Within SevenNet-l3i5+D3(BJ) (machine-learned potential), the (100) surface of SiO2 (Pna21) (10.2 Å film) is found to have a γ$_{surf}$ of 2.16 J m-2. Experiment gives SiO2 (phase not stated) a mean surface energy of 0.287 J/m².
The (110) surface of Cs2BrI (P4/mmm) (6.2 Å film) was studied in PBE (remark: doubtful: it includes the strain energy of another functional's geometry), where its γ$_{surf}$ equals 0.12 J m-2.
Within AM05, the (11-20) surface plane of LaLi$_3$CSe (P3m1) (t$_{film}$ = 6.1 Å) (remark: doubtful: it includes the strain energy of another functional's geometry) is found to have a γ$_{surf}$ of 0.84 J m-2.
The (010) surface plane of WTa$_2$CN$_2$ (Amm2) (t$_{film}$ = 13.2 Å) was studied in PBEsol, where its γ$_{surf}$ equals 3.57 J m-2.